First-principles data

[DFT-HSE06] Si dangling bond plus S, back-bonded to two Si and one O, near the interface of a HfO2/SiO2 stack on Si(001), 0.6 Å into the silicon from its upper (001) interface with SiO2 (interface 1) (remark: one site in one model; a lower structure may be missing; the passivant also bonds to other atoms; its rebonding leaves an atom further out short of a bond; this method missed its lab check): thermodynamic transition level ε(0/-1) relative to the Si valence band maximum = 0.42 eV
[DFT-r2SCAN] regular Si-Si bond with added 2 Cl near the interface of nitrided SiO2 on Si(001), depth in Si = 1.2 Å, relative to interface 1 (remark: one site in one model; one charge is only metastable; includes a wider rearrangement of the stack; the defect moves or rebonds away from this site; the same calculation in HSE06 missed its lab check): thermodynamic transition level ε(+2/0) relative to the Si valence band maximum = -0.29 eV
[DFT-HSE06] regular Si-Si bond with 2 added H atoms near the Si4O5N2/Si(001) interface, depth in Si = 1.0 Å, relative to interface 1 (remark: one site in one model; one charge is only metastable; its rebonding leaves an atom further out short of a bond; the defect moves or rebonds away from this site; this method missed its lab check): thermodynamic transition level ε(+1/0) relative to the Si valence band maximum = -0.57 eV
[HISS] V_N + 2H defect close to the Si3N4/Si(001) interface, within non-crystalline Si3N4, 2.1 Å from interface no. 1 (remark: one site in one model; one charge is only metastable; the passivant doesn't stay bonded at the defect; the defect moves or rebonds away from this site; the same calculation in HSE06 missed its lab check): thermodynamic transition level ε(+3/+2) relative to the Si valence band maximum = 1.77 eV